{"compound": "[Pt(C2H4NO2)(OH)(H2O)] in water", "system": "square planar, singlet, ligand bound by 1 amine N and 1 carboxyl O; ligand, in any protonation state: glycinate", "method": "ωB97M-V/SMD//B3LYP-D4 with no outer waters", "IAO partial charge of Pt [e]": 0.82, "glycinate group charge from IAO analysis [e]": -0.40, "sum of IAO atomic charges over the OH ligand [e]": -0.61, "net IAO charge on the coordinated water molecule [e]": 0.19, "intrinsic atomic orbital (IAO) charge of the most positive hydrogen [e]": 0.447}
{"compound": "amorphous In-Zn oxide (In:Zn = 1:2)", "system": "O atom (bonded to 3 In and 1 Zn; 2.43 Å from the defect) at an O vacancy with one H 2.9 Å away (charge -1; as H on metal; the missing O was bonded to 1 In and 3 Zn; the metals nearest to the vacant site are Zn at 1.5 Å, Zn at 1.6 Å, Zn at 1.9 Å, In at 2.7 Å and In at 2.9 Å)", "method": "DFT-r2SCAN", "remark": "not checked against measurements; a learned potential made the glass; metals trap two of the electrons, and in HSE06 such forms are almost never as stable as charge +1; without the cell's charged background, about 0.2 eV higher per unit of positive charge; with the core hole its sign may differ", "O 1s binding energy shift in the initial-state approximation, relative to the O mean in the pristine film [eV]": -0.44, "initial-state O 1s core-level binding energy shift relative to the same atom in the defect-free structure [eV]": -0.02}
{"compound": "interstitial F at the Σ3 (112)[1-10] symmetric tilt grain boundary in L12 Al3Sc", "system": "solute concentration per unit boundary area: 0.61 nm⁻²", "method": "LAK + Landauer transport", "remark": "the same calculation in r2SCAN missed its lab check on pure metals' clean boundaries; may not be converged", "RA_doped − RA_clean [fΩ m²]": -0.020, "Sharvin-corrected specific resistance [fΩ m²]": 1.75, "mean electron reflection probability [%]": 49.6, "area-normalized Landauer conductance [×10¹⁵ S/m²]": 0.2830}
{"compound": "interstitial O near the interface of SiO2 on Si(111)", "system": "2.9 Å into the amorphous SiO2 from interface 1, bonded to 1 O + 1 Si at charge 0, bonded to 2 Si at charge -2", "method": "DFT-HSE06", "remark": "one site in one model; includes a wider rearrangement of the stack; this method missed its lab check", "ε(0/-2) − E_VBM, Si [eV]": 0.12, "Ec − E(0/-2), Si [eV]": 1.00, "Et − Ev (0/-2), a-SiO2 [eV]": 3.66, "separation between the amorphous SiO2 conduction-band edge and the 0/-2 trap level, EC − Et [eV]": 3.81}